Calculations on an O atom (bonded to 1 In and 3 Zn; 2.75 Å from the defect) at an O vacancy holding two H (charge +2; as one H on metal and a hydroxyl; the missing O was bonded to 1 In, 1 Ga and 1 Zn; nearest metals Zn at 1.9 Å, In at 2.1 Å, Ga at 2.7 Å, Zn at 3.4 Å and Zn at 3.4 Å) in amorphous InGaZnO4 with a low mass density of 5.53 g cm⁻³ with r2SCAN (remark: such values missed their lab check; a learned potential made the glass; the sign means little, as η is near 1) yield a nuclear quadrupole coupling constant C_Q of ¹⁷O of -1.53 MHz and a quadrupolar asymmetry parameter η_Q of 0.95.